Calculated properties

crystal; symmetry; case; functional; remark; result
amorphous GaZnO_x (Ga/Zn = 5/1); -; "O atom (bonded to 2 Ga and 1 Zn; to 3 Ga without the defect; 2.91 Å from the defect) at an O vacancy holding one H (charge +1; as H on metal; the missing O was bonded to 3 Ga; nearest metals Ga at 1.8 Å, Ga at 2.0 Å, Ga at 2.0 Å, Zn at 3.2 Å and Ga at 3.4 Å)"; r2SCAN; "such values missed their lab check; a learned potential made the glass; includes a lasting rearrangement of the glass"; "quadrupole coupling C_Q of ¹⁷O -5.87 MHz; field-gradient asymmetry η 0.68"
bare Mo(110) surface; -; ordered monolayer of the phosphonic acid C4H11O3P (R-PO(OH)2 → RPO3* + H2, R = butyl), coverage 3.58 molecules nm⁻², 1 per surface cell; r²SCAN+rVV10 on rev-vdW-DF2 geometries; not checked against measurements; "reaction energy per molecule (from the uncoated surface and the gas, negative if favourable) -3.80 eV; work function of the uncoated surface 4.76 eV"
Co(CO)2(N2)⁻ + NO channel of dissociative attachment to Co(CO)2(NO)(N2) in the gas phase; -; -; B2GP-PLYP-D3(BJ)//ωB97X-D3(BJ); "not checked against measurements; the double hybrid and the other functionals disagree"; thermochemical threshold energy at 0 K -3.06 eV
reduced-density amorphous InGaZnO4 (ρ = 5.24 g cm⁻³); -; "O atom (bonded to 1 In, 1 Ga and 1 Zn; to 2 In, 1 Ga and 1 Zn without the defect; 3.01 Å from the defect) at interstitial H (charge +1; as a hydroxyl; nearest metals Ga at 2.4 Å, Zn at 2.5 Å, In at 2.9 Å, Zn at 2.9 Å and Zn at 3.0 Å)"; LAK on r²SCAN geometries; "such values missed their lab check; a learned potential made the glass; includes a lasting rearrangement of the glass"; quadrupole coupling C_Q of ¹⁷O 2.79 MHz
process SeO2Cl(g) + e⁻ → SeO2(g) + Cl⁺(g) + 2e⁻; -; -; ωB97M-V//ωB97X-D3(BJ); not checked against measurements; thermochemical threshold energy at 0 K 13.59 eV
amorphous In-Ga-Zn oxide (In:Ga:Zn = 10:1:1); -; "O atom (neighbours In at 2.15 Å (which has 6 O), In at 2.22 Å (6 O), In at 2.26 Å (6 O), In at 2.34 Å (5 O); 3.87 Å from the defect) at an O vacancy (charge +2; the missing O was bonded to 3 In and 1 Zn; nearest metals In at 2.5 Å, In at 2.5 Å, In at 2.6 Å, Zn at 2.7 Å and In at 3.3 Å)"; LAK on r²SCAN geometries; "such values missed their lab check; a learned potential made the glass"; "quadrupole coupling C_Q of ¹⁷O -1.36 MHz; field-gradient asymmetry η 0.55"
gas-phase reaction cyclo[CH(CH(CH3)2)CH2CH2CH(CH3)CH2CH2] → cyclo[CH(CH3)CH2CH2CHCH2CH2] + CH3CHCH3; -; -; optB88-vdW//PBE0-D3(BJ); not checked against measurements; reaction enthalpy at 298 K 321.7 kJ/mol
the aqueous half-reaction [Cu(C2O4)2(H2O)]²⁻ + e⁻ ⇌ [Cu(C2O4)2]³⁻ + H2O; -; ligand, in any protonation state: oxalate; ωB97M-V/SMD//B3LYP-D4 with no outer waters and a literature proton hydration energy; "this method missed its lab check; the method's mean absolute error on like measurements is 0.49 V"; standard reduction potential vs SHE -0.43 V
amorphous In-Ga-Zn oxide (In:Ga:Zn = 1:1:4); -; "O atom (bonded to 1 In and 2 Ga; 2.36 Å from the defect) at interstitial H (charge -1; as a hydroxyl; nearest metals Zn at 2.4 Å, Zn at 2.4 Å, Ga at 3.1 Å, In at 3.4 Å and Ga at 3.4 Å)"; r2SCAN; "such values missed their lab check; a learned potential made the glass; metals trap two of the electrons, and in HSE06 such forms are almost never as stable as charge +1"; "quadrupole coupling C_Q of ¹⁷O 4.40 MHz; field-gradient asymmetry η 0.61"
the gas-phase dissociative electron attachment e⁻ + BF2I → BFI⁻ + F; -; -; CCSD(T)//ωB97X-D3(BJ); not checked against measurements; thermochemical threshold energy at 0 K 5.03 eV
regular Hf-O bond near the interface of HfO2 on Si(001); -; 1.7 Å into the amorphous HfO2 from interface 1, the upper (001) face of Si against HfO2, total charge 0, reaction: among the atoms of Hf-O + H2, a step that breaks Si-O and H-H and forms Si-H, O-Hf and O-H; HSE06; "one path at one site in one model; a more direct path may be much lower; an end point may not be fully relaxed; more than one step, with one saddle converged; not checked against measurements"; energy of the transition state relative to the neutral site alone and H2 in the gas 2.63 eV
H-passivated Ge(111); -; "reaction AsH3(g) + H* → AsH2* + H2(g) (exchange with a surface group; the two bonds swap partners) at a surface Ge atom, surface cell area 1.25 nm²"; r²SCAN+rVV10; -; length of the new As-Ge bond in the product 2.45 Å
β-Si3N4; P63/m; Zr on Si's site, charge -1, spin 1/2, about Cs symmetry, nucleus: Zr with 5 N at 2.02 to 2.70 Å, part of the defect and with the most spin; HSE06; "hardly checked against measurements for such a metal; the orbital term is left out, and may be large; the isotropic part lacks core polarization"; axial ⁹¹Zr hyperfine coupling b (A∥ = a + 2b) -18.5 MHz
amorphous carbon-doped silicon oxide (SiCOH) with a methyl/Si molar ratio of one third (represented by Si30C10O55H30); -; one Xe atom, at the bottleneck of one simulation cell, centered 2.05 Å from the nearest atom of the unperturbed glass, shortest guest–host contact Xe···H 2.82 Å; rev-vdW-DF2 on r²SCAN+rVV10 geometries; "not checked against measurements; the glass is a bond-switching model"; "barrier to permeation (highest point of the easiest path through the glass, relative to the free gas) 0.88 eV; barrier to diffusion (highest point of the easiest path through the glass, relative to the lowest site) 1.07 eV"
clean Cu(111) surface; -; "reaction [C6H5S]* + Ru(tmm)(CO)3 → [C6H5S]Ru(tmm)(CO)2* + CO (Ru(tmm)(CO)3 = tricarbonyl(trimethylenemethane)ruthenium) at a full inhibitor layer of benzenethiol (bound by PhSH → C6H5S* + ½ H2; 5.4 per nm²), less one molecule per cell,, surface cell area 1.48 nm², p = 10 Pa"; transition-state theory on rev-vdW-DF2//r²SCAN+rVV10; "not checked against measurements; a lower path may exist; from a constrained structure, not a true saddle; with estimated vibrations"; log10 of the rate constant of the reaction from the adsorbed state in s⁻¹ (250 °C) -32.0
ZrO2 in the polar orthorhombic phase (space group Pca2_1, No. 29) with uncompensated V_O on 4.69% of O sites; -; zero stress, Zr32O61 supercell, single domain, axis 1 ∥ long axis, axis 3 ∥ P (fluorite reference); r2SCAN; not checked against measurements; "elastic constant C44 85 GPa; elastic constant C55 85 GPa; elastic constant C66 122 GPa"